1. RuCu, film with its surfaces parallel to the (11-20) planes, about 8 Å thick, with iridium in place of the outermost ruthenium: DFT (LDA) work function 4.73 eV
2. SrCu3(11-20) surface (R-3m), 6.2 Å thick film: N12-SX work function 3.23 eV